Computed values

We ran PBE0-D3(BJ) on r2SCAN+rVV10 geometries on the reaction Si-O + HBr → Si-Br + H-O of one molecule with one Si-O bond in organosilicate glass (SiCOH) with CH3/Si = 1/3 (Si30C10O55H30 model) (one typical bond, r = 1.62 Å, θ(Si–O–Si) = 137°, nearest neighbors of attacked Si: 4 O, of leaving O: 2 Si) (remark: the glass is a bond-switching model; the attacked bond doesn't fully break) and found that its calculated transition-state band gap at Γ is 6.68 eV and its calculated Γ-point band gap of the product supercell is 6.63 eV.
When the reaction Sn-O + HF → Sn-F + H-O of one molecule with one Sn-O bond in ZnSnO3 with an amorphous structure (single reaction site picked for a low TS: breaking bond 2.05 Å, first shell of attacked Sn 6 O, first shell of leaving O 3 Sn, angles to the bond at leaving atom 109° and 144°) is calculated with PBE0-D3(BJ) on r2SCAN+rVV10 geometries (remark: a learned potential made the glass; the attacked bond doesn't fully break), the calculated transition-state band gap at Γ is 3.13 eV and the calculated Γ-point band gap of the product supercell is 3.12 eV.
We ran PBE0-D3(BJ) on r2SCAN+rVV10 geometries on the reaction Y-O + NH3 → Y-NH2 + H-O of one molecule with one Y-O bond in amorphous Y2O3 (at one 2.21 Å bond picked as typical, with the attacked Y bonded to 6 O, and the leaving O to 4 Y at angles of 94°, 106° and 132° to the bond) (remark: a learned potential made the glass) and found that its calculated Γ-point band gap of the cell before the molecule is introduced is 6.05 eV and its calculated band gap Eg of the simulation cell (Γ point, pre-reactive complex) is 5.96 eV.
We ran PBE0-D3(BJ) on r2SCAN+rVV10 geometries on the reaction Ge-Se + H2O → Ge-OH + H-Se of one molecule with one Ge-Se bond in GeSe with an amorphous structure (local geometry of one site selected for a low transition state: Ge–Se 2.52 Å, Ge–Se–Ge 89°, 3 Se nearest neighbours at the attacked Ge, 2 Ge at the leaving Se) (remark: a learned potential made the glass; the attacked bond doesn't fully break) and found that its calculated Γ-point band gap of the product supercell is 1.90 eV.
When the reaction Nb-O + HCl → Nb-Cl + H-O of one molecule with one Nb-O bond in amorphous Nb2O5 (at one 1.79 Å bond picked for a low transition state, with the attacked Nb bonded to 6 O, and the leaving O to 2 Nb at an angle of 144° to the bond) is calculated with r2SCAN+rVV10 (remark: a learned potential made the glass), the calculated Γ-point band gap of the cell before the molecule is introduced is 3.30 eV.
When the reaction Al-O + HCl → Al-Cl + H-O of one molecule with one Al-O bond in Al3O3N with an amorphous structure (one representative 1.83 Å bond, attacked Al coordinated by 4 O and 1 N, leaving O by 3 Al at 114° and 129° to that bond) is calculated with PBE0-D3(BJ) on r2SCAN+rVV10 geometries (remark: a learned potential made the glass), the calculated Γ-point band gap of the cell before the molecule is introduced is 5.47 eV.
When the reaction Si-O + H2S → Si-SH + H-O of one molecule with one Si-O bond in La2Si2O7 with an amorphous structure (local geometry of one site picked for a low-energy final state: 1.58 Å bond from the attacked Si (4 O ligands) to the leaving O (bound to 1 Si and 2 La, angles to the bond 103° and 147°)) is calculated with PBE0-D3(BJ) on r2SCAN+rVV10 geometries (remark: a learned potential made the glass), the calculated Γ-point band gap of the cell before the molecule is introduced is 6.59 eV.
We ran PBE0-D3(BJ) on r2SCAN+rVV10 geometries on the reaction Ca-O + H2 → Ca-H + H-O of one molecule with one Ca-O bond in amorphous CaMgSi2O6 (at one 2.36 Å bond picked as typical, with the attacked Ca bonded to 6 O, and the leaving O to 1 Si, 1 Mg and 1 Ca at angles of 104° and 129° to the bond) (remark: a learned potential made the glass; the attacked bond doesn't fully break) and found that its calculated transition-state band gap at Γ is 4.96 eV and its calculated Γ-point band gap of the product supercell is 5.24 eV.